DFT results

We ran r²SCAN on decohesion at a (100) layer of scandium atoms substituting for copper in cubic Cu [Fm-3m] (Γ_Sc = 3.92 nm⁻² (1 per 4 primitive 2D cells), cell charge q = 0, cleaved between atomic planes spaced by 1.79 Å) (remark: not checked against measurements) and found that its rigid ΔW_sep per Sc atom (doped minus pure crystal) is -0.13 eV, its ideal cleavage strength (rigid separation) is 21.9 GPa and its relative change in cohesive strength (peak traction) vs. the pure crystal is -6.9 %.